Computed values

formula & symmetry & case & theory & migration barrier for O by vacancies in all three directions, by a learned potential [eV] \\
\hline
cubic Ni2 O7 Y2 & Fd-3m, no. 227 & ion: O, by: vacancy, directions: 3 & a learned potential (on structures that it relaxed and DFT didn't) & 1.13 \\
scheelite-type yttrium orthovanadate & - & ion: O, by: vacancy, directions: 3 & a learned potential (on structures that it relaxed and DFT didn't) & 1.14 \\
rhombohedral Ge4 Mg1 Ni7 O16 & R-3m, no. 166 & ion: O, by: vacancy, directions: 3 & a learned potential (on structures that it relaxed and DFT didn't) & 1.52 \\
h-magnesium oxide & - & ion: O, by: vacancy, directions: 3 & a learned potential (on structures that it relaxed and DFT didn't) & 1.72 \\